First-principles data

C52H62Si2 (P-1), at 1.5 GPa by r2SCAN+D3(BJ) -> volumetric change -9.043 %
triclinic Cd2CuC10N4O8H14Cl4 (P-1) by HSE06 -> net magnetization 0.0 μB/atom
monoclinic Hf4N5 (C2/m) by MACE-MPA-0 (machine-learned potential) -> lowest zone-center optical phonon frequency (negative if imaginary) 73.62 1/cm
tetragonal RuPt2Ni2Ga5 (P4mm) by PET-OMat-S (machine-learned potential) -> formation enthalpy -0.4 eV per atom